Relaxed structures from a DFT study of Ti substituting for Ni at the coincidence interface of Si-terminated NiSi2(111) with O-terminated α-quartz SiO2(0001)

They can include metastable forms and reference structures, such as a clean host or a free molecule. Learned potentials proposed many of the starting structures, and made any amorphous part.

A periodic cell (Ni31Si64Ti), relaxed in r2SCAN:
96
Lattice="10.7722 0 0 0 10.7722 0 0 0 10.7722" pbc="T T T"
Si 3.969 1.421 1.238
Si 6.803 1.421 1.239
Si 3.968 9.355 1.241
Si 6.806 9.36 1.24
Si 1.335 1.364 1.333
Si 9.438 1.366 1.334
Si 1.333 4.058 1.346
Si 4.025 4.054 1.334
Si 6.747 4.056 1.334
Si 9.439 4.056 1.346
Si 1.334 6.722 1.345
Si 4.025 6.727 1.335
Si 6.747 6.724 1.334
Si 9.438 6.725 1.345
Si 1.334 9.415 1.333
Si 9.437 9.414 1.334
Ti 5.387 0.004 2.624
Ni 2.598 0.002 2.7
Ni 8.176 0.003 2.7
Ni 0.001 2.709 2.694
Ni 5.386 2.791 2.7
Ni 2.682 5.39 2.694
Ni 8.092 5.389 2.694
Ni 5.387 7.988 2.702
Ni 0 8.069 2.694
Si 1.34 4.049 4.042
Si 9.434 4.051 4.043
Si 1.341 6.73 4.043
Si 9.434 6.728 4.042
Si 1.329 1.358 4.055
Si 3.968 1.419 4.098
Si 6.804 1.422 4.099
Si 9.445 1.357 4.055
Si 4.033 4.062 4.055
Si 6.74 4.06 4.054
Si 4.032 6.717 4.055
Si 6.741 6.718 4.055
Si 1.328 9.42 4.054
Si 3.969 9.359 4.099
Si 6.804 9.359 4.1
Si 9.445 9.422 4.055
Ni 0.001 0.004 5.422
Ni 5.385 0.004 5.429
Ni 2.668 2.722 5.413
Ni 8.107 2.723 5.413
Ni 0.001 5.389 5.389
Ni 5.387 5.389 5.422
Ni 2.667 8.057 5.412
Ni 8.106 8.055 5.412
Si 4.036 1.355 6.745
Si 6.736 1.355 6.744
Si 1.337 4.053 6.738
Si 9.436 4.053 6.738
Si 1.336 6.726 6.738
Si 9.436 6.726 6.739
Si 4.035 9.424 6.744
Si 6.737 9.426 6.744
Si 1.351 1.351 6.752
Si 9.421 1.351 6.753
Si 4.038 4.038 6.752
Si 6.733 4.038 6.753
Si 4.039 6.742 6.752
Si 6.733 6.74 6.753
Si 1.351 9.428 6.753
Si 9.419 9.428 6.752
Ni 2.705 0.003 8.096
Ni 8.065 0.004 8.098
Ni 0 2.702 8.07
Ni 5.385 2.684 8.098
Ni 2.687 5.39 8.069
Ni 8.084 5.389 8.07
Ni 5.386 8.095 8.096
Ni 10.771 8.078 8.07
Si 1.339 1.355 9.412
Si 9.433 1.355 9.411
Si 1.332 4.057 9.401
Si 4.035 4.053 9.411
Si 6.736 4.05 9.412
Si 9.44 4.059 9.403
Si 1.332 6.723 9.401
Si 4.035 6.727 9.41
Si 6.737 6.729 9.411
Si 9.439 6.721 9.402
Si 1.337 9.425 9.411
Si 9.433 9.426 9.411
Si 4.094 1.294 9.499
Si 6.678 1.297 9.5
Si 4.096 9.486 9.499
Si 6.676 9.484 9.499
Ni 2.646 2.745 10.732
Ni 8.126 2.744 10.733
Ni 2.646 8.036 10.73
Ni 8.124 8.037 10.731
Ni -0.001 0.004 10.759
Ni 0 5.39 10.759
Ni 5.386 5.39 10.76

A periodic cell (Ni31Si64Ti), relaxed in r2SCAN:
96
Lattice="10.7722 0 0 0 10.7722 0 0 0 10.7722" pbc="T T T"
Ni 2.629 2.757 -0.001
Ni 2.628 8.018 -0.001
Si 1.341 1.355 1.353
Si 3.958 1.428 1.429
Si 6.81 1.428 1.427
Si 9.428 1.356 1.353
Si 4.03 4.045 1.352
Si 6.737 4.046 1.352
Si 1.323 4.063 1.357
Si 9.445 4.061 1.356
Si 1.323 6.712 1.356
Si 4.03 6.73 1.352
Si 6.737 6.729 1.352
Si 9.445 6.713 1.357
Si 3.955 9.348 1.426
Si 6.811 9.347 1.426
Si 1.34 9.42 1.353
Si 9.427 9.42 1.352
Ni 10.77 2.703 2.699
Ni 2.683 5.388 2.699
Ni 8.083 5.387 2.698
Ni 10.769 8.073 2.698
Ni 2.625 0.002 2.758
Ni 8.141 0.002 2.756
Ni 5.383 2.76 2.757
Ni 5.383 8.017 2.755
Si 4.029 1.355 4.043
Si 6.738 1.357 4.043
Si 1.343 4.043 4.04
Si 9.425 4.044 4.04
Si 1.343 6.733 4.039
Si 9.425 6.731 4.039
Si 4.03 9.42 4.043
Si 6.737 9.42 4.042
Si 1.323 1.361 4.062
Si 9.445 1.359 4.06
Si 4.026 4.065 4.061
Si 6.741 4.062 4.061
Si 4.026 6.712 4.06
Si 6.742 6.713 4.059
Si 1.321 9.414 4.06
Si 9.445 9.416 4.06
Ni 5.384 0.002 5.385
Ni 10.77 0.002 5.385
Ni 2.684 2.703 5.386
Ni 8.085 2.703 5.385
Ni 5.384 5.388 5.385
Ni 10.77 5.388 5.385
Ni 2.683 8.073 5.385
Ni 8.084 8.072 5.384
Si 1.323 1.359 6.709
Si 4.031 1.356 6.727
Si 6.738 1.356 6.727
Si 9.447 1.361 6.71
Si 1.343 4.045 6.73
Si 9.425 4.042 6.73
Si 4.026 4.063 6.71
Si 6.742 4.064 6.71
Si 1.343 6.731 6.73
Si 4.026 6.713 6.709
Si 6.742 6.71 6.709
Si 9.425 6.733 6.73
Si 1.322 9.416 6.709
Si 4.03 9.418 6.726
Si 6.739 9.42 6.726
Si 9.445 9.414 6.708
Ni 2.627 0.001 8.013
Ni 8.142 0.001 8.012
Ni 5.385 2.758 8.015
Ni 5.385 8.016 8.012
Ni -0.001 2.703 8.071
Ni 2.684 5.388 8.072
Ni 8.084 5.387 8.071
Ni 10.77 8.073 8.07
Si 3.956 1.428 9.343
Si 6.813 1.428 9.344
Si 3.958 9.347 9.343
Si 6.809 9.347 9.342
Si 1.341 1.355 9.418
Si 9.428 1.355 9.416
Si 4.031 4.047 9.418
Si 6.737 4.045 9.418
Si 1.323 4.062 9.413
Si 9.445 4.064 9.413
Si 1.323 6.714 9.413
Si 4.031 6.73 9.417
Si 6.738 6.73 9.417
Si 9.445 6.712 9.413
Si 1.339 9.419 9.416
Si 9.427 9.42 9.417
Ti 5.384 0.002 10.771
Ni 10.77 0.002 10.771
Ni 8.14 2.757 10.77
Ni 5.384 5.388 10.771
Ni 10.77 5.388 10.771
Ni 8.14 8.018 10.77

A periodic cell (Ni36O48Si94Ti), relaxed in r2SCAN with the first 33 atoms held:
179
Lattice="9.52 3.2978 0 -7.616 6.5957 0 -0.1953 -0.3357 27.5296" pbc="T T T"
Si -4.753 6.442 22.61
Si -0.022 7.899 22.603
Si -1.244 3.285 22.786
Si 3.394 4.51 22.949
O 3.27 1.289 23.214
O 0.032 6.485 23.381
O -1.68 4.636 23.582
O -0.311 2.35 23.738
O 7.643 2.522 23.679
O -5.038 5.407 23.823
O 2.839 5.8 23.769
O 3.867 3.497 24.172
Si -0.934 5.776 24.534
Si 3.783 1.877 24.675
Si 0.15 2.378 25.323
Si 2.154 5.787 25.291
Si 0.15 8.963 25.319
Si -5.512 5.615 25.396
Si 5.957 5.669 25.535
Ni -1.815 7.686 25.906
Ni 2.075 1.288 26.141
Ni 4.016 4.518 26.146
Ni 0.282 4.607 26.116
Ni 2.062 7.893 26.2
Ni -1.741 1.216 26.251
Ni -3.65 4.499 26.314
Si 5.871 3.309 26.742
Si 0.188 0.184 26.756
Si 2.116 3.443 26.841
Si -1.652 3.479 26.819
Si -3.659 6.703 26.821
Si 3.953 6.721 26.774
Si 0.157 6.785 26.802
Si -1.503 8.141 0.725
Si 4.246 4.826 0.843
Si 0.471 4.892 0.849
Si -1.451 1.591 0.927
Si 2.35 1.6 0.86
Si 2.342 8.193 0.896
Si -3.314 4.914 0.963
Ni 6.163 3.741 1.635
Ni 4.276 7.049 1.63
Ni 0.457 0.5 1.704
Ni -1.411 3.783 1.72
Ni 2.365 3.785 1.727
Ni -3.359 7.102 1.715
Ni 0.432 7.095 1.677
Si 4.269 2.684 2.439
Si -5.258 5.97 2.408
Si -1.438 5.996 2.433
Si 2.355 5.994 2.404
Si 6.184 5.96 2.403
Si 0.456 9.282 2.409
Si 0.48 2.685 2.453
Si 0.491 0.501 4.013
Si -1.391 3.796 4.018
Si 2.413 3.79 4.015
Si 6.195 3.787 3.957
Si -3.308 7.085 4.005
Si 0.499 7.099 3.979
Si 4.307 7.082 3.96
Ni 2.414 6.01 4.747
Ni 6.206 5.989 4.744
Ni 0.483 9.3 4.746
Ni 0.515 2.698 4.795
Ni 4.32 2.684 4.776
Ni -5.213 5.97 4.753
Ni -1.385 5.994 4.77
Si -1.417 1.611 5.528
Si 2.421 1.558 5.545
Si -3.296 4.889 5.525
Si 0.548 4.913 5.547
Si 4.311 4.893 5.513
Si -1.39 8.185 5.544
Si 2.4 8.197 5.525
Si 4.351 2.635 7.096
Si 0.56 2.698 7.112
Si -1.296 6.012 7.1
Si 0.508 9.314 7.079
Si -5.165 5.874 7.179
Si 2.559 6.065 7.163
Si 6.156 6.055 7.162
Ni -1.37 1.617 7.809
Ni 2.446 1.554 7.835
Ni 4.352 4.771 7.771
Ni 0.624 4.917 7.843
Ni -3.151 4.959 7.8
Ni 2.35 8.255 7.798
Ni -1.344 8.175 7.865
Si -1.31 3.816 8.528
Si 0.54 0.493 8.61
Si 2.479 3.766 8.626
Si 6.259 3.791 8.579
Si -3.248 7.087 8.637
Si 0.574 7.113 8.659
Ni 4.359 7.099 8.724
Si -1.3 1.555 10.132
Si 4.319 5.104 10.075
Si 2.524 1.609 10.187
Si -3.396 4.856 10.153
Si 0.585 4.954 10.202
Si 2.648 8.163 10.163
Si -1.284 8.226 10.254
Ni -1.325 3.803 10.748
Ni 6.223 3.867 10.819
Ni 0.639 0.501 10.867
Ni 2.492 3.851 10.899
Ni -3.205 7.064 10.916
Ni 0.663 7.175 10.933
Ni 4.369 7.118 11.298
Si 4.385 2.639 11.613
Si 0.614 2.703 11.589
Si -3.119 2.758 11.595
Si -1.256 6.025 11.643
Si 8.195 2.81 11.721
Si 2.362 5.961 11.893
Si -5.101 6.093 11.876
Ti 4.557 4.853 12.758
Si -1.199 3.077 13.03
Si 3.968 7.487 13.474
Si 7.912 4.149 13.69
Si -0.947 5.237 13.849
Si 3.589 3.05 14.109
O 6.388 4.357 14.443
O 2.725 7.999 14.402
O 4.856 6.449 14.482
O 0.492 5.151 14.647
O 4.387 1.749 14.672
O 2.056 2.91 14.682
O -0.542 0.387 14.847
O -1.99 5.972 14.841
Si 1.185 3.985 15.546
Si 5.769 5.492 15.474
Si 1.905 8.893 15.482
Si -2.814 7.111 15.619
O 0.579 8.119 15.986
O -4.149 6.385 16.14
O -2.578 3.02 16.213
O 0.06 3.097 16.299
O 4.831 4.736 16.541
O 2.175 4.743 16.582
O -6.659 5.909 16.743
O -1.911 7.697 16.822
Si -1.278 3.083 17.209
Si -5.162 6.042 17.337
Si -0.38 7.965 17.279
Si 3.509 4.557 17.476
O -4.7 4.63 17.992
O 3.503 3.069 18.092
O -1.242 4.425 18.097
O 0.162 6.683 18.081
O -1.324 1.806 18.177
O 7.243 2.675 18.223
O -5.141 7.224 18.42
O 3.572 5.67 18.629
Si -0.456 5.519 19.005
Si 7.782 3.883 19.15
Si 3.004 1.956 19.161
Si 4.224 7.031 19.208
O 0.827 4.938 19.804
O 3.078 7.91 19.893
O -0.421 0.143 19.963
O 1.746 2.512 20.001
O -1.587 6.14 19.954
O 4.267 1.577 20.084
O 6.603 4.315 20.176
O -4.131 3.334 20.252
Si 2.314 8.964 20.836
Si 1.114 3.73 20.852
Si -2.464 7.091 20.9
Si 5.895 5.388 21.167
O -0.359 3.446 21.44
O -3.477 6.08 21.676
O -6.117 6.47 21.723
O 1.26 8.06 21.656
O -1.436 7.957 21.806
O 4.621 4.762 21.941
O 2.146 4.024 22.05
O -2.605 2.571 22.308

A periodic cell (Ni36O48Si94Ti), relaxed in r2SCAN with the first 33 atoms held:
179
Lattice="9.52 3.2978 0 -7.616 6.5957 0 -0.1953 -0.3357 27.5296" pbc="T T T"
Si -4.753 6.442 22.61
Si -0.022 7.899 22.603
Si -1.244 3.285 22.786
Si 3.394 4.51 22.949
O 3.27 1.289 23.214
O 0.032 6.485 23.381
O -1.68 4.636 23.582
O -0.311 2.35 23.738
O 7.643 2.522 23.679
O -5.038 5.407 23.823
O 2.839 5.8 23.769
O 3.867 3.497 24.172
Si -0.934 5.776 24.534
Si 3.783 1.877 24.675
Si 0.15 2.378 25.323
Si 2.154 5.787 25.291
Si 0.15 8.963 25.319
Si -5.512 5.615 25.396
Si 5.957 5.669 25.535
Ni -1.815 7.686 25.906
Ni 2.075 1.288 26.141
Ni 4.016 4.518 26.146
Ni 0.282 4.607 26.116
Ni 2.062 7.893 26.2
Ni -1.741 1.216 26.251
Ni -3.65 4.499 26.314
Si 5.871 3.309 26.742
Si 0.188 0.184 26.756
Si 2.116 3.443 26.841
Si -1.652 3.479 26.819
Si -3.659 6.703 26.821
Si 3.953 6.721 26.774
Si 0.157 6.785 26.802
Si -1.551 8.124 0.725
Si 4.193 4.806 0.847
Si 0.42 4.876 0.848
Si -1.513 1.568 0.927
Si 2.292 1.577 0.86
Si 2.284 8.169 0.897
Si -3.373 4.887 0.965
Ni 6.099 3.718 1.646
Ni 4.212 7.023 1.637
Ni 0.391 0.474 1.711
Ni -1.469 3.765 1.723
Ni 2.299 3.76 1.731
Ni -3.423 7.076 1.71
Ni 0.361 7.076 1.682
Si 4.199 2.655 2.434
Si -5.327 5.944 2.407
Si 6.122 5.938 2.402
Si -1.512 5.972 2.445
Si 2.279 5.97 2.399
Si 0.386 9.258 2.423
Si 0.408 2.656 2.463
Si 0.381 0.456 4.018
Si 2.3 3.745 4.019
Si 6.091 3.745 3.965
Si -1.493 3.76 4.02
Si -3.419 7.042 3.999
Si 4.2 7.038 3.963
Si 0.381 7.062 3.985
Ni 6.108 5.95 4.743
Ni 2.287 5.967 4.74
Ni 0.399 2.647 4.817
Ni 4.203 2.634 4.774
Ni -5.325 5.922 4.751
Ni -1.513 5.956 4.792
Ni 0.369 9.259 4.77
Si 2.302 1.505 5.547
Si -3.423 4.842 5.543
Si 0.416 4.868 5.548
Si 4.191 4.854 5.473
Si 2.283 8.15 5.526
Si -1.537 1.564 5.553
Si -1.516 8.144 5.563
Si 0.398 2.63 7.131
Si 4.198 2.58 7.095
Si -1.481 5.957 7.122
Si 2.377 5.993 7.145
Si 6.032 5.984 7.144
Si 0.356 9.257 7.105
Si -5.326 5.829 7.164
Ni 4.201 4.739 7.719
Ni 2.302 1.483 7.84
Ni -3.343 4.882 7.835
Ni 0.434 4.855 7.839
Ni 2.207 8.18 7.802
Ni -1.53 1.555 7.852
Ni -1.517 8.134 7.898
Si 2.321 3.708 8.536
Si 0.375 0.431 8.616
Si -1.493 3.756 8.576
Si 6.079 3.751 8.593
Si 0.4 7.059 8.647
Si -3.403 7.013 8.678
Ni 4.17 7.017 8.82
Si 4.171 5.063 10.02
Si -1.509 1.482 10.196
Si 2.356 1.508 10.188
Si -3.749 4.621 10.186
Si 0.371 4.889 10.174
Si 2.565 8.068 10.164
Si -1.513 8.183 10.284
Ni -1.557 3.724 10.823
Ni 2.295 3.793 10.775
Ni 0.467 0.415 10.886
Ni 5.977 3.814 10.853
Ni 0.472 7.166 10.926
Ni -3.382 6.914 10.972
Si 4.115 2.566 11.614
Si 0.482 2.653 11.565
Si -1.363 5.961 11.642
Si 2.293 5.976 11.568
Si 6.05 5.891 11.735
Si 7.955 2.785 11.755
Si -5.349 5.887 11.832
Ni 4.019 4.846 12.442
Ti -3.3 4.751 12.857
Si -1.265 3.038 13.049
Si 4.032 6.836 13.537
Si 8.023 4.075 13.773
Si -0.809 5.302 13.836
Si 3.749 3.127 13.892
O 2.848 7.588 14.431
O -0.224 0.158 14.606
O -4.158 3.502 14.647
O 4.669 2.042 14.722
O 2.293 3.078 14.659
O 0.55 5.153 14.711
O -1.937 6.131 14.701
O 6.768 4.353 14.827
Si 2.14 8.702 15.384
Si 1.336 4.008 15.576
Si 6.036 5.598 15.584
Si -2.626 7.32 15.597
O 0.787 8.088 16.024
O -3.955 6.592 16.124
O 0.256 3.034 16.299
O -2.389 3.117 16.446
O 4.875 4.896 16.454
O 2.237 4.824 16.639
O -6.403 5.832 16.592
O -1.677 7.755 16.817
Si -1.018 3.212 17.303
Si -4.994 6.181 17.285
Si -0.186 8.149 17.311
Si 3.624 4.702 17.467
O 7.403 3.002 18.025
O -0.852 4.67 17.961
O -4.492 4.868 18.105
O 3.663 3.241 18.154
O 2.462 0.848 18.267
O -1.074 2.079 18.437
O 0.302 7.038 18.37
O 3.696 5.875 18.552
Si 3.043 2.088 19.119
Si -0.314 5.722 19.069
Si 7.852 4.063 19.168
Si 4.316 7.21 19.215
O 3.098 8.038 19.841
O 1.771 2.653 19.933
O -1.613 6.135 19.92
O 0.893 5.114 19.959
O -0.478 0.183 20.067
O 4.248 1.579 20.063
O 6.569 4.427 20.097
O -4.137 3.452 20.335
Si 1.121 3.793 20.876
Si -2.472 7.099 20.878
Si 2.304 8.99 20.861
Si 5.878 5.445 21.164
O -0.357 3.463 21.436
O -3.481 6.092 21.667
O 1.284 8.038 21.674
O -6.128 6.493 21.75
O -1.424 7.955 21.778
O 4.605 4.781 21.919
O 2.138 3.977 22.104
O -2.599 2.555 22.315

A periodic cell (Ni36O48Si94Ti), relaxed in r2SCAN with the first 33 atoms held:
179
Lattice="9.52 3.2978 0 -7.616 6.5957 0 -0.1953 -0.3357 27.5296" pbc="T T T"
Si -4.753 6.442 22.61
Si -0.022 7.899 22.603
Si -1.244 3.285 22.786
Si 3.394 4.51 22.949
O 3.27 1.289 23.214
O 0.032 6.485 23.381
O -1.68 4.636 23.582
O -0.311 2.35 23.738
O 7.643 2.522 23.679
O -5.038 5.407 23.823
O 2.839 5.8 23.769
O 3.867 3.497 24.172
Si -0.934 5.776 24.534
Si 3.783 1.877 24.675
Si 0.15 2.378 25.323
Si 2.154 5.787 25.291
Si 0.15 8.963 25.319
Si -5.512 5.615 25.396
Si 5.957 5.669 25.535
Ni -1.815 7.686 25.906
Ni 2.075 1.288 26.141
Ni 4.016 4.518 26.146
Ni 0.282 4.607 26.116
Ni 2.062 7.893 26.2
Ni -1.741 1.216 26.251
Ni -3.65 4.499 26.314
Si 5.871 3.309 26.742
Si 0.188 0.184 26.756
Si 2.116 3.443 26.841
Si -1.652 3.479 26.819
Si -3.659 6.703 26.821
Si 3.953 6.721 26.774
Si 0.157 6.785 26.802
Si -1.545 8.117 0.722
Si 4.196 4.797 0.846
Si 0.425 4.861 0.849
Si -1.512 1.555 0.927
Si 2.303 1.568 0.857
Si 2.296 8.162 0.898
Si -3.363 4.876 0.965
Ni 6.098 3.704 1.643
Ni 4.225 7.013 1.639
Ni 0.402 0.469 1.7
Ni -1.461 3.747 1.727
Ni 2.305 3.745 1.727
Ni -3.409 7.067 1.706
Ni 0.374 7.065 1.667
Si 4.202 2.641 2.443
Si -5.314 5.937 2.398
Si 6.132 5.92 2.41
Si -1.498 5.96 2.429
Si 2.29 5.955 2.385
Si 0.395 9.251 2.399
Si 0.419 2.642 2.471
Si 0.402 0.445 4.01
Si -1.48 3.732 4.027
Si 2.308 3.717 4.018
Si 6.094 3.723 3.965
Si -3.401 7.025 3.996
Si 0.4 7.046 3.969
Si 4.218 7.016 3.966
Ni -5.302 5.907 4.729
Ni 2.299 5.94 4.711
Ni 0.388 9.248 4.725
Ni 0.413 2.625 4.829
Ni 4.2 2.607 4.79
Ni -1.485 5.937 4.762
Ni 6.121 5.917 4.757
Si -3.397 4.822 5.517
Si 4.197 4.831 5.477
Si -1.489 8.13 5.529
Si 2.301 8.133 5.478
Si -1.516 1.534 5.578
Si 2.301 1.467 5.587
Si 0.434 4.846 5.551
Si 4.187 2.536 7.113
Si -1.446 5.94 7.091
Si 2.39 5.951 7.109
Si 0.396 9.243 7.069
Si 0.407 2.59 7.162
Si -5.298 5.788 7.16
Si 6.031 5.951 7.175
Ni 4.18 4.691 7.722
Ni 2.234 8.138 7.716
Ni 0.451 4.844 7.846
Ni -3.292 4.861 7.785
Ni -1.473 8.117 7.835
Ni 2.272 1.42 7.899
Ni -1.507 1.505 7.89
Si -1.471 3.713 8.567
Si 2.312 3.658 8.579
Si 6.082 3.728 8.58
Si -3.375 6.997 8.607
Si 0.44 7.049 8.639
Si 0.387 0.324 8.826
Ni 4.257 6.977 8.77
Si 4.106 5.05 10.031
Si 2.572 7.94 9.977
Si -3.504 4.716 10.149
Si 0.397 4.892 10.179
Si -1.466 8.204 10.193
Si -1.466 1.395 10.26
Si 2.323 1.389 10.279
Ni -1.484 3.689 10.804
Ni 2.252 3.741 10.816
Ni 5.888 3.845 10.822
Ni -3.201 6.955 10.851
Ni 0.54 7.242 10.935
Ni 4.244 7.172 11.447
Ti -7.182 6.58 11.505
Si 4.108 2.534 11.588
Si 0.413 2.562 11.62
Si -1.31 5.957 11.634
Si 2.201 5.892 11.695
Si 6.162 5.949 11.707
Si 7.559 2.773 11.875
Si -4.82 6.019 12.002
Ni 4.042 4.82 12.447
Si -1.41 3.063 13.111
Si 4.08 6.648 13.698
Si 3.713 3.078 13.842
Si 7.978 4.085 13.808
Si -0.95 5.259 13.868
O -0.148 0.034 14.32
O 2.912 7.514 14.477
O 2.24 3.006 14.572
O 0.523 5.076 14.58
O 4.659 2.09 14.745
O -1.787 6.269 14.804
O 5.311 6.57 14.787
O 6.887 4.264 15.023
Si 2.19 8.697 15.322
Si 1.329 3.986 15.488
Si -2.574 7.397 15.645
Si 6.076 5.494 15.74
O 0.83 8.17 16.015
O -3.869 6.643 16.218
O 0.275 3.048 16.303
O -2.373 3.1 16.539
O 2.309 4.809 16.488
O -6.366 5.961 16.477
O 4.979 4.753 16.652
O -1.649 7.914 16.858
Si -0.974 3.244 17.334
Si -4.985 6.192 17.276
Si -0.135 8.228 17.315
Si 3.592 4.658 17.474
O -0.815 4.727 17.935
O 7.515 3.076 18.033
O -4.572 4.815 18.04
O 3.532 3.211 18.174
O 2.422 0.783 18.342
O 0.333 7.086 18.358
O -0.99 2.151 18.513
O 3.582 5.861 18.538
Si -0.292 5.771 19.056
Si 2.986 2.053 19.16
Si 7.893 4.13 19.199
Si 4.239 7.19 19.18
O 3.05 8.063 19.805
O -1.601 6.177 19.901
O 1.722 2.618 19.983
O 0.896 5.126 19.951
O 4.225 1.591 20.089
O 6.567 4.473 20.075
O -0.491 0.234 20.153
O -4.212 3.448 20.311
Si 1.109 3.808 20.88
Si -2.474 7.111 20.878
Si 2.294 8.997 20.869
Si 5.858 5.468 21.15
O -0.368 3.495 21.443
O -3.472 6.093 21.671
O 1.287 8.028 21.679
O -6.12 6.478 21.752
O -1.426 7.963 21.785
O 4.61 4.779 21.925
O 2.134 3.991 22.102
O -2.612 2.586 22.297

A periodic cell (Ni36O48Si94Ti), relaxed in r2SCAN with the first 33 atoms held:
179
Lattice="9.52 3.2978 0 -7.616 6.5957 0 -0.1953 -0.3357 27.5296" pbc="T T T"
Si -4.753 6.442 22.61
Si -0.022 7.899 22.603
Si -1.244 3.285 22.786
Si 3.394 4.51 22.949
O 3.27 1.289 23.214
O 0.032 6.485 23.381
O -1.68 4.636 23.582
O -0.311 2.35 23.738
O 7.643 2.522 23.679
O -5.038 5.407 23.823
O 2.839 5.8 23.769
O 3.867 3.497 24.172
Si -0.934 5.776 24.534
Si 3.783 1.877 24.675
Si 0.15 2.378 25.323
Si 2.154 5.787 25.291
Si 0.15 8.963 25.319
Si -5.512 5.615 25.396
Si 5.957 5.669 25.535
Ni -1.815 7.686 25.906
Ni 2.075 1.288 26.141
Ni 4.016 4.518 26.146
Ni 0.282 4.607 26.116
Ni 2.062 7.893 26.2
Ni -1.741 1.216 26.251
Ni -3.65 4.499 26.314
Si 5.871 3.309 26.742
Si 0.188 0.184 26.756
Si 2.116 3.443 26.841
Si -1.652 3.479 26.819
Si -3.659 6.703 26.821
Si 3.953 6.721 26.774
Si 0.157 6.785 26.802
Si -1.547 8.123 0.72
Si 4.191 4.805 0.842
Si 0.419 4.87 0.846
Si -1.517 1.568 0.924
Si 2.297 1.577 0.858
Si 2.287 8.168 0.895
Si -3.372 4.886 0.962
Ni 6.095 3.715 1.634
Ni 4.213 7.019 1.629
Ni 0.39 0.477 1.694
Ni -1.47 3.761 1.72
Ni 2.299 3.756 1.721
Ni -3.415 7.077 1.702
Ni 0.369 7.071 1.669
Si 4.197 2.653 2.43
Si -5.323 5.944 2.381
Si 6.121 5.932 2.395
Si -1.505 5.97 2.429
Si 2.282 5.963 2.388
Si 0.384 9.256 2.397
Si 0.41 2.656 2.453
Si 0.385 0.457 4.002
Si 2.3 3.737 4.01
Si 6.086 3.743 3.953
Si -1.495 3.756 4.017
Si -3.405 7.042 3.991
Si 4.2 7.03 3.954
Si 0.391 7.056 3.971
Ni -5.314 5.922 4.703
Ni 6.101 5.943 4.732
Ni 2.292 5.951 4.72
Ni 0.37 9.259 4.727
Ni 0.398 2.645 4.799
Ni 4.201 2.631 4.769
Ni -1.495 5.956 4.767
Si 2.3 1.494 5.525
Si -1.539 1.556 5.529
Si -3.409 4.842 5.508
Si 4.192 4.848 5.479
Si -1.505 8.141 5.548
Si 2.289 8.144 5.462
Si 0.422 4.866 5.552
Si 0.393 2.63 7.116
Si 4.194 2.561 7.091
Si -5.3 5.807 7.117
Si -1.446 5.965 7.109
Si 2.376 5.983 7.136
Si 5.999 5.983 7.148
Si 0.356 9.246 7.067
Ni 4.178 4.71 7.724
Ni 2.228 8.178 7.695
Ni 2.285 1.448 7.811
Ni -1.547 1.557 7.815
Ni -3.312 4.887 7.777
Ni 0.446 4.856 7.853
Ni -1.495 8.13 7.875
Si 2.307 3.675 8.545
Si 0.348 0.402 8.582
Si 6.065 3.74 8.593
Si -1.485 3.754 8.551
Si -3.393 7.012 8.621
Ni 4.23 6.995 8.754
Si 0.448 7.077 8.759
Si 4.082 4.992 10.04
Si 2.573 8.026 9.96
Si 2.255 1.419 10.149
Si -1.575 1.472 10.137
Si -3.613 4.678 10.13
Si 0.382 4.909 10.208
Si -1.565 8.151 10.282
Ni 2.246 3.618 10.784
Ni -1.556 3.685 10.789
Ni 5.918 3.823 10.845
Ni 0.326 0.305 10.863
Ni -3.46 6.893 10.884
Ni 4.134 7.003 11.41
Ti 0.669 7.327 11.354
Si 0.362 2.549 11.562
Si 4.095 2.484 11.613
Si -1.469 5.935 11.562
Si -5.351 5.943 11.706
Si 6.154 5.927 11.744
Si 2.199 5.544 11.919
Si 7.761 3.076 11.979
Ni 4.157 4.743 12.508
Si -1.365 3.165 13.101
Si 4.008 6.726 13.665
Si -0.832 5.339 13.832
Si 3.744 3.042 13.897
Si 8.083 4.244 13.952
O 2.828 7.623 14.406
O 2.275 3.011 14.636
O 0.592 5.116 14.625
O -0.151 0.228 14.668
O 4.684 2.064 14.801
O -1.715 6.291 14.784
O 5.22 6.661 14.781
O 6.843 4.389 15.015
Si 2.176 8.736 15.408
Si 1.35 3.998 15.536
Si 6.03 5.607 15.73
Si -2.54 7.355 15.668
O 0.825 8.134 16.062
O -3.834 6.561 16.194
O 0.253 3.072 16.301
O -2.403 3.218 16.509
O 2.302 4.816 16.561
O -6.314 5.816 16.578
O 4.968 4.842 16.663
O -1.649 7.858 16.912
Si -1.005 3.288 17.32
Si -4.922 6.16 17.305
Si -0.139 8.213 17.359
Si 3.607 4.7 17.519
O -0.802 4.755 17.944
O 7.492 3.077 18.045
O -4.472 4.837 18.137
O 3.589 3.252 18.218
O 2.479 0.82 18.29
O 0.345 7.105 18.428
O -1.046 2.171 18.476
O 3.598 5.902 18.582
Si -0.278 5.771 19.087
Si 3.017 2.067 19.157
Si 7.875 4.149 19.193
Si 4.263 7.223 19.232
O 3.061 8.114 19.805
O -1.589 6.154 19.938
O 1.735 2.607 19.974
O 0.912 5.112 19.965
O -0.496 0.271 20.147
O 4.238 1.581 20.093
O 6.554 4.494 20.074
O -4.224 3.471 20.386
Si 1.116 3.788 20.884
Si -2.47 7.102 20.892
Si 2.285 9.031 20.869
Si 5.857 5.468 21.173
O -0.366 3.478 21.439
O -3.476 6.086 21.674
O 1.278 8.049 21.666
O -6.13 6.499 21.765
O -1.432 7.963 21.797
O 4.613 4.761 21.931
O 2.136 3.976 22.109
O -2.608 2.569 22.318
